DFT results

Calculations on CdMgZnTe3 [Cm] with HSE06 (remark: doubtful: it includes the strain energy of another functional's geometry) yield a mixing enthalpy with respect to Imm2 CdZn$_{2}$Te$_{3}$ and Imm2 CdMg$_{2}$Te$_{3}$ of 4.983 meV per atom.